compound	space group	case	theory	remark	result
LuF3	Pm-3m, no. 221	-	MACE-MPA-0 (machine-learned potential)	-	V/N 19.2 Å³ per atom
PbGe3Te4	R3m, no. 160	-	HSE06	-	onset energy of strong light absorption (abs. coeff. 10/μm) 1.416 eV; R at 589 nm 52.74 %; 589 nm refractive index 5.061; k (589 nm) 2.470; 193 nm refractive index 1.030; k (193 nm) 2.135
Y2Pt4InGa	P-3m1, no. 164	-	SCAN	doubtful: it includes the strain energy of another functional's geometry	formation energy per atom -1.19 eV/atom
HfScAl	P63/mmc	-	HSE06	-	lowest Γ-point phonon frequency excluding acoustic modes (imaginary reported as negative) 57.56 cm⁻¹
MoTi2Se3Te3	P3m1, no. 156	-	r2SCAN+rVV10	-	formation energy per atom -0.83 eV/atom
FeNb2S6	Cc	-	mTASK	-	density of electronic states g(E) within roughly 0.4 eV on either side of the Fermi level 0.197 states/eV per atom; degree of spin polarisation around E_F 50.16 %; largest local spin magnetic moment μ_spin 2.191 μB
Ba4BiTe2I	I4/mmm, no. 139	-	LAK	-	V/N 46.9 Å³ per atom
Sn7S6Se	R-3, no. 148	-	PET-MAD-S 1.6 (machine-learned potential)	-	elastic constant C44 34.07 GPa; Poisson's ratio from the Hill-averaged bulk and shear moduli 0.201; polycrystalline longitudinal sound velocity 3.526 km s⁻¹; transverse wave speed c_T in a polycrystalline solid 2.156 km s⁻¹; θ_D from the mean sound velocity 241.6 K
Pt5Ni2Ge4	P3m1, no. 156	-	r2SCAN	-	V/N 15.5 Å³ per atom
Mn6ZnSnN2	P4/mmm, no. 123	ε_[100] = +3%, uniaxial	r2SCAN	-	density of electronic states g(E) within roughly 0.2 eV on either side of the Fermi level 0.532 states/eV per atom; degree of spin polarisation around E_F -48.70 %; largest local spin magnetic moment μ_spin 3.588 μB; E_strain 5.939 meV atom⁻¹; σ_uniaxial (tensile > 0) 4.712 GPa
Mo4GaC2P	P-6m2, no. 187	-	RPA@r2SCAN	-	formation energy per atom -0.18 eV/atom
ordered Sc0.25Al0.75N	R3m, no. 160	-	AK13	-	average electron effective mass 1.88 m_e
Sn4GeSi3	Cm	+1.6% biaxial strain in the (001) plane	r2SCAN	-	a-axis lattice constant 14.37 Å; unit-cell parameter b 4.327 Å; c-axis lattice parameter 7.337 Å; density ρ 4.676 g/cm3; average nearest-neighbor distance ⟨d_NN⟩ 2.517 Å; shortest Si–neighbor distance in the first coordination shell 2.378 Å
Os3Si	Fm-3m, no. 225	-	rVV10	-	density of electronic states g(E) within roughly 0.2 eV on either side of the Fermi level 1.498 states/eV per atom; Fermi velocity averaged over the Fermi surface 2.624 10⁵ m/s
Nb4Mo2C3	P3m1, no. 156	-	PET-OMat-S (machine-learned potential)	without LO-TO splitting	top zone-centre optical mode 628 cm⁻¹
Pd2Ni3In3	P-62m, no. 189	-	PBEsol	-	V/N 15.8 Å³ per atom
SrNiZnSi	R3m, no. 160	-	r2SCAN-L	-	density of electronic states g(E) within roughly 0.2 eV on either side of the Fermi level 0.562 states/eV per atom; Fermi velocity averaged over the Fermi surface 4.676 10⁵ m/s
Lu6Al2O	Fm-3m, no. 225	-	PBEsol	-	formation energy per atom -0.82 eV/atom
NpSi2	C2/c, no. 15	-	rVV10+SOC	-	net magnetic moment μ 0.00 μB per atom
ScOI	C2/m	-3% biaxial strain in the (100) plane	rVV10	doubtful: two programs disagree under rVV10	E_strain 20.33 meV atom⁻¹
CsRbV2N4	F-43m	-3.6% biaxial strain in the (001) plane	r2SCAN	-	computed minimum direct band gap 0.701 eV
Pd2Ni2GeSi	P4mm, no. 99	-	LDA	-	density of electronic states g(E) within roughly 0.2 eV on either side of the Fermi level 0.154 states/eV per atom
LaTa2Ge2	I4/mmm, no. 139	+1.5% biaxial strain in (100), no Poisson relaxation	TASK	-	computed E_g 0.00 eV
In2NbSbO8	P2, no. 3	-	WC	-	average electron effective mass 0.36 m_e
AuPS2	Pm	-	r2SCAN+D3(BJ)	-	formation energy per atom -0.21 eV/atom
CTe2	Pbcn, no. 60	P = 1 GPa	DSH	-	computed E_g 1.10 eV
Ba2Ir3O8	C2/m, no. 12	(001) in-plane biaxial strain of -1.2%	EV93	doubtful: the average over energy may be far from the value at the Fermi level itself, and can even change the other way	density of electronic states g(E) within roughly 0.4 eV on either side of the Fermi level 0.474 states/eV per atom
ordered GeSe0.5Te0.5	P2_1/m, no. 11	-	GW (G₀W₀@PBE)	doubtful: the step to a band edge, which was taken from another method's bands, may not hold here	computed E_g 0.40 eV
AgAuCdSiSe4	I-4, no. 82	-	HSE06	doubtful	directional harmonic mean hole mass ⟨1/m_h*⟩⁻¹ 0.278 m_e
La2Mg6SiGe	Amm2, no. 38	-	PBEsol	-	formation energy per atom -0.32 eV/atom
Pb2CSn	Ama2	+1.5% biaxial strain in the (001) plane, other dimensions held	r2SCAN	-	density of electronic states g(E) within roughly 0.2 eV on either side of the Fermi level 0.301 states/eV per atom; E_strain 3.239 meV atom⁻¹; ⟨σ_∥⟩ (tension positive) 1.376 GPa
MgBi2O6	P-31m	-	r2SCAN	-	VRH shear modulus G 51.80 GPa; Young's modulus (Voigt–Reuss–Hill average) 134.3 GPa; elastic constant C11 227.8 GPa; elastic constant C12 119.5 GPa; elastic constant C13 63.54 GPa; elastic constant C33 121.3 GPa